Computed values

| Crystal | Space group | System | Method | Remark | Result |
|---|---|---|---|---|---|
| the gas-phase reaction CH3CH2OH + SiH(OSiH3)3 → H2 + Si(OSiH3)3(OCH2CH3) | - | second reactant: a molecular model of a hydride; surface modeled: silica | PW6B95-D3(BJ)//ωB97X-D3(BJ) | not checked against measurements | enthalpy barrier at 298 K with respect to the free reactants on the singlet potential energy surface 106.7 kJ mol⁻¹ |
| amorphous InGaZnO4 (cooled at 3 K/ps) | - | O atom (bonded to 2 In, 1 Ga and 1 Zn; 2.87 Å from the defect) at interstitial H (charge +1; as a hydroxyl; nearest metals Ga at 2.5 Å, Ga at 2.5 Å, In at 2.7 Å, In at 2.7 Å and In at 3.0 Å) | HSE06 on r2SCAN geometries | such values missed their lab check; a learned potential made the glass | ¹⁷O C_Q 2.66 MHz |
| solid Ti(C15H27Si)2 (C15H27Si has SMILES Cc1c(C)c([Si](C)(C)C(C)(C)C)[c-](C)c1C) | - | molecular crystal in P21/c with Z = 2 in the primitive cell, ordered approximant of a disordered structure | r2SCAN+rVV10//rev-vdW-DF2 | the same calculation in rev-vdW-DF2 missed its lab check on differences between like compounds | static energy of sublimation ΔE_sub, phonons and molecular vibrations excluded 166.7 kJ mol⁻¹; enthalpy of sublimation at 298 K, estimated as the static sublimation energy minus 2RT 161.7 kJ mol⁻¹ |
| gas-phase dissociative electron attachment e⁻ + AlMe2Br → AlMeBr + CH3⁻ | - | - | CCSD(T)//ωB97X-D3(BJ) | not checked against measurements | thermodynamic energy threshold E_thr at 0 K 3.47 eV |
| monoclinic O2Zr | - | vacancy-H pair (V_O–H_i), charge -2, spin 1/2, on the O site with 4 Zr at a mean 2.21 Å, about C1 symmetry, nucleus: Zr with 6 O at 2.11 to 2.29 Å, with the most spin | HSE06 | hardly checked against measurements for such a metal; the orbital term is left out, and may be large; the isotropic part lacks core polarization | b(⁹¹Zr) (axial hf coupling, A∥ = a + 2b) 7.68 MHz |
| Cl/GaAs(110) with 11.8 Cl atoms nm⁻² adsorbed on the originally clean surface | - | reaction HCl(g) → Cl(surface) + 1/2 H2(g), surface area of 1.35 nm² per cell | HSE06//r2SCAN+rVV10 | r2SCAN+rVV10 missed its lab check on metals; a rebuilt layer, which a real surface needn't reach | mean reaction energy between zero coverage and this coverage -0.44 eV |
| gas-phase reaction Hf(CH3)2Cp2 + Si(OH)(CH3)(OSiH3)2 → Hf(OSi(CH3)(OSiH3)2)(CH3)2Cp + CpH | - | second reactant: a molecular model of a silanol beside a methyl; surface modeled: a low-k organosilicate | ωB97X-D3(BJ) | - | reacting Hf-C bond length in reactant 1 2.50 Å; Mayer bond order of the reacting Hf-C bond in the first reactant 1.67; Hirshfeld charge of Hf in the first reactant 0.53 e; H–O bond length (reacting bond, second reactant) 0.96 Å; Mayer bond order of the second reactant's reacting hydrogen–oxygen bond 0.93 |
| CH2CH(CH2)O* → CH2CHCH2* + O* on Mo(111) | - | - | rev-vdW-DF2 | this method missed its lab check | transition-state energy relative to the adsorbed reactant 0.37 eV |
| wurtzite Zn0.67Mg0.33O with Se on 8.33% of the anion sites | - | stress-free, one quasi-random Zn32Mg16O44Se4 cell | r²SCAN | not checked against measurements | piezoelectrically stiffened longitudinal sound velocity along the c axis 6.59 km/s |
| unsupported 6-cation-layer ZrO2 (-111) slab cleaved from the monoclinic P21/c phase | - | bare, doped with 1 Ti for Zr per 44 Å² cell, dopants in the outermost cation layer | LDA on r2SCAN+rVV10 geometries | the same calculation in r2SCAN+rVV10 missed its lab check | energy of Ti segregation from the film's central layers (negative if exothermic) -0.170 eV per Ti |
| Ti(NH3)F2(ad) → Ti(NH2)(HF)F(ad) on TiN(100) (N/Ti-terminated) | - | - | harmonic transition-state theory on optB88-vdW//rev-vdW-DF2 | the same calculation in rev-vdW-DF2 missed its lab check on barriers; probably too high; only an estimate, as no saddle converged | log10 of the rate constant of the forward reaction in s⁻¹ at 200 °C -9.3; log10 of the rate constant of the forward reaction in s⁻¹ at 300 °C -5.3; log10 of the rate constant of the forward reaction in s⁻¹ at 400 °C -2.4; 300 °C reverse rate constant, log10(k/s⁻¹) 7.0 |
| a-InGaO (In:Ga = 2:1) | - | O atom (bonded to 3 In and 1 Ga; 2.15 Å from the defect) at an O vacancy (charge 0; the missing O was bonded to 1 In and 2 Ga; nearest metals In at 1.7 Å, Ga at 1.8 Å, Ga at 2.5 Å, Ga at 3.3 Å and In at 3.4 Å) | r²SCAN | not checked against measurements; a learned potential made the glass; includes a lasting rearrangement of the glass; with the core hole its sign may differ | initial-state contribution to the O 1s binding energy shift from the average over O atoms in the defect-free film 0.33 eV; O 1s binding energy shift without final-state effects, relative to the same atom in the absence of the defect 0.10 eV |
| oxygen vacancy near the a-Al2O3/β-Ga2O3(-201) interface | - | 6.0 Å into the β-Ga2O3 from interface 1, total charge 0, reaction: the O vacancy + H2 → 2 H on its cations | r²SCAN | one path at one site in one model; not checked against measurements | ETS − E(site⁰) − E(H2, gas) 2.82 eV; final-state energy, EFS, with the bare neutral site and H2 in the gas phase as the energy zero 0.85 eV |
| initially bare amorphous Al2O3, after adsorbing 14.4 HF per nm² | - | 1.11 nm² cell | r2SCAN+rVV10 | a rebuilt layer, which a real surface needn't reach; from a provisional projection; one patch of a glass that a learned potential made; the slab may be too thin | initial-state average ICOHP of the back bonds to O left unbroken, for surface Al that gains 1 added F neighbours -5.67 eV; mean ICOHP of the intact Al–O back bonds after modification, for surface Al bonded to 1 added F -5.63 eV |
| MoS2 | P63/mmc | 2H, tensile loading ∥ [2-1-10], uniaxial stress state | optB88-vdW | - | true tensile stress σ at ε = 13.8% 15.1 GPa; true tensile stress σ at ε = 14.4% 15.3 GPa |
| gas-phase reaction RhF6 → RhF5 + F | - | - | optB88-vdW//PBE0-D3(BJ) | not checked against measurements | enthalpy change for the reaction at 298 K 289.0 kJ mol⁻¹ |